Simulation summary

Crystal, System, Theory, Remark, ¹⁷O C_Q [MHz], η (EFG)
low-density amorphous structure of InGaZnO4 at 5.24 grams per cubic centimetre, "O atom (bonded to 2 In and 1 Ga at 1.82 to 2.13 Å), no defects, quench #7", r2SCAN, such values missed their lab check; a learned potential made the glass, 4.45, 0.71